formula & space group & case & functional & average DOS within approximately ±0.2 eV of the Fermi level [states/eV per atom] & average Fermi velocity [10⁵ m/s] & elastic strain energy [meV per atom] & axial stress under uniaxial loading (tensile positive) [GPa] \\
\hline
CuO (cupric oxide) & P4$_{2}$/mmc, #131 & uniaxial [001] strain of +1.2% & DFT (LDA) & 0.537 & 3.108 & 1.168 & 2.953 \\